Computed values

| Formula | Space group | System | Functional | Remark | Result |
|---|---|---|---|---|---|
| Hf₄C₂AsS(11-20) surface | P-6m2 | 6.7 Å slab | BEEF-vdW | - | N(E) within ~0.2 eV of E_F 0.387 states/eV per atom |
| Mg4CdZnS6 | P2/m | Ag substituting for Cd, 1 in 4 | r2SCAN meta-GGA | - | total spin moment per cell 1 μB; largest local magnetic moment (spin contribution) 0.244 μB |
| Ga₃Al₅As₈ | Pm | Si at the Al position (Si_Al) (site 2 of 5), site fraction 1/10 | PBEsol+D3(BJ) | doubtful: it includes the strain energy of another functional's geometry | ΔE_sub 1.56 eV |
| In3Ga3B2As8 | Pm | Zn substituting for In (site 1 of 3), 1 in 6 | HSE06 hybrid DFT | doubtful: it includes the strain energy of another functional's geometry | ΔE_sub 0.28 eV |
| β-Sr₂SiO₄ | P2₁/c | Nb at the Si position (Nb_Si), site fraction 1/4 | r2SCAN meta-GGA | - | ΔE_sub 3.05 eV |
| Mg₆GeO₈ | Fm-3m | - | rigid-ion Morse (force field) | - | G_VRH 86.12 GPa; modulus of elasticity (Hill average) 216.2 GPa; elastic modulus C11 242.8 GPa; elastic modulus C12 99.43 GPa; elastic modulus C44 97.33 GPa; Poisson's ratio ν_H in the Hill approximation 0.255 |
| In₅GaP₂Sb₄ | P1 | - | r2SCAN meta-GGA | - | N(E) within ~0.4 eV of E_F 0.046 states/eV per atom |
| MgPtPdGe | F-43m | - | DFT (PBEsol) | - | frequency of the lowest Γ-point optical mode (negative values denote imaginary frequencies) 90.40 1/cm |
| LaPuBr₆ | P-3 | - | DFT (PBEsol) | - | net magnetization 0.62 μB/atom |
| Ta₂WVS₈ | P3m1 | P at the S position (P_S) (site 6 of 8), site fraction 1/24 | HSE06+D3(BJ) | doubtful: the cells may be in different spin or electronic states, so their differences needn't come from the stated change | N(E) within ~0.4 eV of E_F 0.275 states/eV per atom; spin polarization ratio near the Fermi energy -6.17 %; total spin moment per cell 5.981 μB |
| MnPdCu₄ | F-43m | Mg at the Mn position (Mg_Mn), site fraction 1/4 | PET-OMat-S (machine-learned potential) | - | ΔE_sub -0.90 eV |
| CsSrBiBr₆(11-20) surface | P312 | 11.5 Å slab | DFT (PBEsol) | - | theoretical energy gap 2.70 eV |
| MnCoGe(10-10) surface | P-62m | 21.0 Å slab | HSE06 hybrid DFT | - | theoretical energy gap 0.00 eV |
| SrIrZn₂ | R3m | Ba at the Sr position (Ba_Sr), site fraction 1/8 | vdW-DF-C09 | doubtful: it includes the strain energy of another functional's geometry | ΔE_sub 0.07 eV |
| Mg₄NiCu | P4/mcc | Li at the Mg position (Li_Mg), Li doping level: 6.25% | r2SCAN meta-GGA | - | a-axis lattice constant 6.300 Å; lattice constant c 5.201 Å; mean dopant–neighbour distance over the 4 closest atoms 2.676 Å; per-atom volume change ΔV/V_0 -0.785 % |
| In6GaBi2 | - | (001) film, about 8 Å thick (on the ordered crystal's own axes), with Mg for the outermost In | DFT (PBEsol) | - | N(E) within ~0.2 eV of E_F 0.502 states/eV per atom |
| Zr₂ZnIn | - | film with its surfaces parallel to the (100) planes, ~11 Å thick ({110} of the parent tetragonal lattice), outermost In replaced by Cd | HSE03 | - | N(E) within ~0.2 eV of E_F 1.012 states/eV per atom |
| Al₂InGaN₄ | I-4 | - | BLYP+D3(BJ) | - | volume per atom 12.0 Å³/atom |
| BaInGa₂Ge(100) surface | C2 | 9.7 Å slab | AM05 | - | work function 3.24 eV |
| HgB2C8N8 | P-3m1 | sheet, 1 layer | MACE-MPA-0+D3(BJ) (machine-learned potential) | - | cleavage energy E_cl 0.56 J m⁻² |
| BaCa(001) surface | P4/nmm | 9.0 Å slab | DFT (PBEsol) | - | surface energy per unit area 0.37 J m⁻² |
| Cd3ZnSn2O8 | Pm | neutral Sn vacancy (site 2 of 2), 28-atom cell, from the pure elements | DFT (PBEsol) | - | E_form 10.91 eV |
| TiMnIrZn(110) surface | F-43m | 6.3 Å slab | DFT (PBEsol) | doubtful | surface energy per unit area 2.12 J m⁻² |
| Ga3AlN2P2 | R3m | (11-20) surface, 7.0 Å film | r2SCAN meta-GGA | - | avg. NN distance r_NN 1.990 Å; separation of the film's two opposite outermost atomic planes 6.327 Å; shortest interatomic distance d_min 1.806 Å |
| SnSb₂Te₄ | R-3m | Hg at the Sb position (Hg_Sb), site fraction 1/8 | MACE-MPA-0 (machine-learned potential) | doubtful: it includes the strain energy of another functional's geometry | ΔE_sub 0.25 eV |
| In2GaP2Sb | I-4m2 | (100) surface, 4.2 Å film | r2SCAN+rVV10 | - | surface energy per unit area 0.59 J m⁻² |
| IrBiP(110) surface | P2₁/c | 8.6 Å slab | DFT-LDA | - | work function 4.40 eV |
| V₃CuAg | Fmm2 | - | r2SCAN meta-GGA | - | crystallographic density D_x 7.867 g/cm^3; avg. NN distance r_NN 2.568 Å; avg. distance from Cu to its 14 NNs 2.793 Å; avg. distance from Ag to its 14 NNs 2.844 Å |
| Sn₃SSe₅ | P31m | - | r2SCAN+rVV10 | - | volume per atom 25.8 Å³/atom |
| PdNi₂(100) surface | Immm | 5.2 Å slab | DFT (PBEsol) | - | avg. NN distance r_NN 2.445 Å; separation of the film's two opposite outermost atomic planes 3.912 Å; shortest interatomic distance d_min 2.422 Å |
| La₄Y₄BiSb₃ | I4mm | - | SevenNet-l3i5 (machine-learned potential) | - | G_VRH 15.64 GPa; modulus of elasticity (Hill average) 43.05 GPa; largest normal-mode wavenumber at the simulation cell's Brillouin-zone center 157.7 1/cm; alloy formation enthalpy from the P4/nmm parent compounds LaYBi and LaYSb 0.782 meV per atom; Poisson's ratio ν_H in the Hill approximation 0.376; polycrystalline longitudinal elastic wave velocity v_l 3.463 km s⁻¹ |
| NiAl6 | R-3 | (0001) surface, 11.2 Å film | r2SCAN meta-GGA | - | theoretical energy gap 0.00 eV |